First-principles data

compound; space group; system; functional; remark; substitution energy [eV]
Ag2GeSiTe4; Fmm2; Ga substituting for Ge, 1 in 4; HSE06; doubtful: it includes the strain energy of another functional's geometry; -0.4
orthorhombic FeSi2; -; substitutional Mn on the Fe site (site 1 of 2), 1 in 8; PBEsol; -; 0.6
PbCd5Se6; R3; S substituting for Se (site 2 of 4), 1 in 24; r²SCAN+rVV10+SOC; doubtful: it includes the strain energy of another functional's geometry; -0.1
CrRh3; Pm-3m; Fe substituting for Cr, 1 in 8; PBEsol; -; 0.2
Al1 B2; P6/mmm; substitutional Mo on the Al site, 1 in 24; r²SCAN+SOC; doubtful; -1.1
Ba3Zr2PbO9; P-3m1; Bi substituting for Zr, 1 in 6; HSE06; doubtful: it includes the strain energy of another functional's geometry; 9.1
Mg3 Pt4 Zn1; C2/m; substitutional Ca on the Mg site (next to 8 Pt and 4 Zn), 1 in 12; BEEF-vdW; doubtful: it includes the strain energy of another functional's geometry; 0.5
Cl2 O5 Sb4; P21/c; substitutional S on the Cl site, 1 in 8; LDA; doubtful: it includes the strain energy of another functional's geometry; 2.1